Calculations on the (100) surface plane of Ni1 Ru3 Y4 [#139] (4.7 Å slab) with PBEsol yield a WF of 2.93 eV.

Calculations on La2Au3Zn6 [P31m] with r2SCAN yield a density of states N(E) averaged over approximately EF ± 0.4 eV of 0.558 states/eV per atom.

Calculations on the (112̄0) surface plane of As2 Au1 Ba2 Cu1 [#187] (6.6 Å slab) with r2SCAN+D3(BJ)-ATM+SOC yield a valence band maximum below the vacuum level of 3.49 eV.

Calculations on the (11-20) surface of Nb4C2SiGe [P-6m2] (4.8 Å film) with HSE06 yield a WF of 4.08 eV.

Calculations on the (010) surface of In2Ga2As3Sb [Cm] (4.2 Å film) with PBEsol yield an electron affinity (EA) of 3.69 eV.

Calculations on the (010) surface plane of Ag2 Cd1 S3 Se1 Si1 [#8] (7.8 Å slab) with PBEsol yield a γ_surf of 0.41 J/m².

Calculations on Np1 S2 [#129] with LDA yield a density of states N(E) averaged over approximately EF ± 0.2 eV of 1.964 states/eV per atom, a DOS spin polarization near EF of 83.77 % and a max. atomic spin moment ms of 3.186 Bohr magnetons.

With HSE06, we obtain for the (010) surface plane of ordered Ga₁.₅Al₀.₅Se₀.₅Te₂.₅ [#8] (8.3 Å slab) a γ_surf of 0.25 J/m².

Calculations on a Bi_Pr center in K1 Pr1 S2 [#166] (substitution level 1/7) with PBEsol yield a cell parameter a of 4.136 Å, a c lattice constant of 21.69 Å, an avg. dopant–NN distance (6 neighbors) of 2.835 Å and a change in cell volume per atom of -0.068 %.

With TM, we obtain for a sheet of TaSe₂ (tantalum diselenide) [#64] (1 monolayer) (remark: doubtful: it includes the strain energy of another functional's geometry) a formation enthalpy of -0.80 eV/atom.

With PBEsol, we obtain for Ag2 Bi1 Hg6 O12 Sb1 [#148] (remark: doubtful: two programs disagree under PBEsol) a Poisson's ratio (Voigt–Reuss–Hill average) of 0.357, a polycrystalline transverse sound velocity of 1.352 km s⁻¹ and a θD^el of 181.4 K.

Calculations on a Si_Al center (site 4 of 6) in Al3 As1 Sb2 [#6] (substitution level 1/12) with r2SCAN yield a ΔE_sub of 1.85 eV.

Calculations on a Si_Al center in Al1 Co2 Fe1 [#225] (substitution level 1/8) with r2SCAN+rVV10 (remark: doubtful) yield a density of states N(E) averaged over approximately EF ± 0.4 eV of 0.273 states/eV per atom and a DOS spin polarization near EF of 31.19 %.

With HSE06, we obtain for a Ca_La center in Ba1 La2 S5 Zn1 [#140] (substitution level 1/8) a calculated largest spacing between adjacent energy levels near the Fermi level of 2.435 eV and a calculated highest occupied to lowest unoccupied eigenvalue gap of 0.000 eV.

Calculations on a sheet of 1T-chromium ditelluride (thickness of 2 layers) with HSE06 yield a net magnetization of 0.84 μB per atom.

Calculations on a Li_Pt center (next to 10 Pt and 2 V) in Pt8 V1 [#139] (substitution level 1/24) with PBEsol yield a cell parameter a of 8.236 Å, a c lattice constant of 3.867 Å, an avg. dopant–NN distance (12 neighbors) of 2.698 Å and a change in cell volume per atom of -0.977 %.

With LDA, we obtain for the (100) surface plane of As2 Ba1 Pt2 [#139] (8.9 Å slab) a WF of 3.88 eV.

With optPBE-vdW, we obtain for the (001) surface plane of plattnerite (lead dioxide) (6.8 Å slab) (remark: doubtful: it includes the strain energy of another functional's geometry) a γ_surf of 1.16 J/m².

Calculations on a Si_C center (5-fold site) in ordered Cs₀.₅Na₀.₅C [#57] (substitution level 1/16) with LDA (remark: doubtful: it includes the strain energy of another functional's geometry) yield a ΔE_sub of 1.01 eV.

With r2SCAN+rVV10, we obtain for the (100) surface of LaRhPtAl2 [P4/nmm] (8.7 Å film) a density of states N(E) averaged over approximately EF ± 0.2 eV of 0.662 states/eV per atom.

With r2SCAN, we obtain for Fr2TlRhF6 [Fm-3m] a cell parameter a of 9.309 Å.

With PBEsol, we obtain for Au4 In3 Pd2 [#15] a softest optical mode frequency at q = 0 (negative if unstable) of 28.87 1/cm.

Calculations on S substituting for Se (next to 6 Sn) in Ag4Sn2Se5 [P-1] (1 in 15) with LDA yield a density of states N(E) averaged over approximately EF ± 0.4 eV of 0.463 states/eV per atom.

Calculations on a Sr_La center (15-fold site) in Cu1 La3 [#62] (substitution level 1/24) with PET-OMAD-S (machine-learned potential) yield a ΔE_sub of 0.67 eV.

Calculations on Sn substituting for In (site 1 of 4) in In4Al3As6Sb [Cm] (1 in 12) with PBEsol yield a calculated highest occupied to lowest unoccupied eigenvalue gap of 0.000 eV.

Calculations on the (001) surface plane of Cr1 Ni2 [#139] (10.7 Å slab) with MEAM (force field) yield a γ_surf of 1.76 J/m².

Calculations on chalcopyrite zinc silicon arsenide with r2SCAN yield a polycrystalline shear modulus in the Voigt-Reuss-Hill approximation of 49.17 GPa, an E_VRH of 121.9 GPa, a single-crystal elastic constant C11 of 124.0 GPa, a single-crystal elastic constant C12 of 52.98 GPa, a single-crystal elastic constant C13 of 56.61 GPa and a single-crystal elastic constant C33 of 121.2 GPa.

Calculations on a Si_As center in rock-salt indium arsenide (3.7% Si-doped) with TASK yield a density of states N(E) averaged over approximately EF ± 0.4 eV of 0.458 states/eV per atom.

With HSE06, we obtain for a sheet of CdCl2-type cobalt(II) chloride [#166] (thickness of 2 layers) a max. atomic spin moment ms of 2.677 Bohr magnetons.

Calculations on Ag12 In2 Sn1 [#87] with PET-OMat-S (machine-learned potential) yield a bulk modulus B of 81 GPa.

Calculations on the (10-10) surface of Y2Pd6Sb3 [P-62m] (6.6 Å film) with r2SCAN+SOC yield a γ_surf of 1.05 J/m².

With SG4, we obtain for an Ag_Rh center (next to 8 Cu and 4 Rh) in Cu4 Rh3 [#139] (16.7% Ag-doped) a density of states N(E) averaged over approximately EF ± 0.4 eV of 0.794 states/eV per atom.